Computed values

We ran r2SCAN molecular dynamics on the recoil ejection of SiBr from the surface of Si(100)-(2×1), with one H on each dimer atom, then modified (H replaced by Br: 3.4 per nm²) (kick along the outward normal to the group SiBr as a whole, which has 3 Si-Si bonds to the surface and whose Si lies 2.07 Å below the highest atom, 1.18 nm² cell at 0 K) (remark: not checked against measurements) and found that its est. post-escape outward K.E. of SiBr (recoil energy 20.1 eV) is 9.78 eV.